Calculated properties

compound	system	functional	defect formation energy at mid-gap under the most favorable growth conditions [eV]	interstitial formation energy at mid-gap (elemental reference) [eV]
beta-silicon triboride	Co at an interstitial site	the study of a defect (r2SCAN, against HSE06's band edges)	1.79	0.93